r2SCAN run on YSc2ON2 (P3m1) finished: ΔR between polarizations at 633 nm = 8 points, avg. imaginary dielectric constant from band-to-band transitions (800–2500 nm) = 13.3, volume-normalized absorption cross-section of a small spherical particle in water, averaged over λ = 700–1350 nm = 25.7 μm² per μm³, volume-normalized absorption cross-section of a small spherical particle in water, averaged over λ = 400–700 nm = 21.4 μm² per μm³
r2SCAN+rVV10 run on LiMgPdAgSb2 (Pmm2) finished: ΔR between polarizations at 633 nm = 4 points, red-green coordinate a* minus yellow-blue coordinate b* = 39
r2SCAN run on tetragonal Ba6Bi3O2 (I4/mmm) finished: ΔR between polarizations at 633 nm = 4 points, red-green coordinate a* minus yellow-blue coordinate b* = 3.0
r2SCAN run on Sc3Zr3TaN8 (R-3m) finished: ΔR between polarizations at 633 nm = 3 points
r2SCAN run on tetragonal Sr2La3B24H4 (I4/mmm) finished: ΔR between polarizations at 633 nm = 5 points, avg. imaginary dielectric constant from band-to-band transitions (800–2500 nm) = 10.5, volume-normalized absorption cross-section of a small spherical particle in water, averaged over λ = 700–1350 nm = 24.1 μm² per μm³, volume-normalized absorption cross-section of a small spherical particle in water, averaged over λ = 400–700 nm = 7.1 μm² per μm³
r2SCAN run on CaN4 (I4/mmm), wavelength: 633, thickness: 10 finished: ΔR between polarizations at 633 nm = 70 points
r2SCAN run on rhombohedral Mg4ZrN3 (R-3m) finished: ΔR between polarizations at 633 nm = 20 points, avg. imaginary dielectric constant from band-to-band transitions (800–2500 nm) = 12.7, volume-normalized absorption cross-section of a small spherical particle in water, averaged over λ = 700–1350 nm = 14.1 μm² per μm³, volume-normalized absorption cross-section of a small spherical particle in water, averaged over λ = 400–700 nm = 20.2 μm² per μm³
r2SCAN run on monoclinic NaAl4W3Re4O27 (Pc) finished: ΔR between polarizations at 633 nm = 30 points, avg. imaginary dielectric constant from band-to-band transitions (800–2500 nm) = 8.6, volume-normalized absorption cross-section of a small spherical particle in water, averaged over λ = 700–1350 nm = 43.3 μm² per μm³, volume-normalized absorption cross-section of a small spherical particle in water, averaged over λ = 400–700 nm = 3.0 μm² per μm³
r2SCAN run on orthorhombic Sr2Te5F2 (Cmcm) finished: ΔR between polarizations at 633 nm = 81 points
r2SCAN+rVV10 run on tetragonal Cu3ZnTe4 (I-42m) finished: ΔR between polarizations at 633 nm = 2 points
r2SCAN+rVV10 run on Ba2SnSbO6 (P4/mmm) finished: ΔR between polarizations at 633 nm = 32 points, avg. imaginary dielectric constant from band-to-band transitions (800–2500 nm) = 0.0, volume-normalized absorption cross-section of a small spherical particle in water, averaged over λ = 700–1350 nm = 26.5 μm² per μm³, volume-normalized absorption cross-section of a small spherical particle in water, averaged over λ = 400–700 nm = 8.3 μm² per μm³
r2SCAN run on MgTiON (P4/mmm) finished: ΔR between polarizations at 633 nm = 77 points, avg. imaginary dielectric constant from band-to-band transitions (800–2500 nm) = 8.8, volume-normalized absorption cross-section of a small spherical particle in water, averaged over λ = 700–1350 nm = 13.0 μm² per μm³, volume-normalized absorption cross-section of a small spherical particle in water, averaged over λ = 400–700 nm = 32.1 μm² per μm³
r2SCAN run on tetragonal RbIr2B2 (I4/mmm) finished: ΔR between polarizations at 633 nm = 11 points, avg. imaginary dielectric constant from band-to-band transitions (800–2500 nm) = 1.4, volume-normalized absorption cross-section of a small spherical particle in water, averaged over λ = 700–1350 nm = 8.8 μm² per μm³, volume-normalized absorption cross-section of a small spherical particle in water, averaged over λ = 400–700 nm = 12.9 μm² per μm³
r2SCAN run on trigonal Ga8ON7 (P3m1) finished: ΔR between polarizations at 633 nm = 2 points, avg. imaginary dielectric constant from band-to-band transitions (800–2500 nm) = 3.6, volume-normalized absorption cross-section of a small spherical particle in water, averaged over λ = 700–1350 nm = 19.7 μm² per μm³, volume-normalized absorption cross-section of a small spherical particle in water, averaged over λ = 400–700 nm = 1.9 μm² per μm³
r2SCAN run on cubic BaNbO3 finished: ΔR between polarizations at 633 nm = 0 points, avg. imaginary dielectric constant from band-to-band transitions (800–2500 nm) = 0.2, volume-normalized absorption cross-section of a small spherical particle in water, averaged over λ = 700–1350 nm = 52.4 μm² per μm³, volume-normalized absorption cross-section of a small spherical particle in water, averaged over λ = 400–700 nm = 7.8 μm² per μm³
r2SCAN run on orthorhombic CaNbO3 (Pnma) finished: ΔR between polarizations at 633 nm = 35 points, avg. imaginary dielectric constant from band-to-band transitions (800–2500 nm) = 1.9, volume-normalized absorption cross-section of a small spherical particle in water, averaged over λ = 700–1350 nm = 44.4 μm² per μm³, volume-normalized absorption cross-section of a small spherical particle in water, averaged over λ = 400–700 nm = 6.9 μm² per μm³
r2SCAN+rVV10 run on orthorhombic Pt2S5 (Pmmm) finished: ΔR between polarizations at 633 nm = 9 points
r2SCAN run on MgHf6N8 (Fm-3m) finished: ΔR between polarizations at 633 nm = 0 points, avg. imaginary dielectric constant from band-to-band transitions (800–2500 nm) = 0.1, volume-normalized absorption cross-section of a small spherical particle in water, averaged over λ = 700–1350 nm = 34.0 μm² per μm³, volume-normalized absorption cross-section of a small spherical particle in water, averaged over λ = 400–700 nm = 6.0 μm² per μm³
r2SCAN+rVV10 run on ScS (P63/mmc) finished: ΔR between polarizations at 633 nm = 4 points
r2SCAN run on orthorhombic BaRe2O6 (Pbam) finished: ΔR between polarizations at 633 nm = 54 points
r2SCAN run on Ba5Bi6O18 (C2/c) finished: ΔR between polarizations at 633 nm = 1 points, avg. imaginary dielectric constant from band-to-band transitions (800–2500 nm) = 3.7, volume-normalized absorption cross-section of a small spherical particle in water, averaged over λ = 700–1350 nm = 36.2 μm² per μm³, volume-normalized absorption cross-section of a small spherical particle in water, averaged over λ = 400–700 nm = 8.9 μm² per μm³
r2SCAN run on cubic Li2AuSn (F-43m) finished: ΔR between polarizations at 633 nm = 0 points
r2SCAN+rVV10 run on hexagonal In3Ta2O6 (P63/mcm) finished: ΔR between polarizations at 633 nm = 60 points
r2SCAN run on tetragonal Y2BiO2 (I4/mmm) finished: ΔR between polarizations at 633 nm = 64 points, red-green coordinate a* minus yellow-blue coordinate b* = -16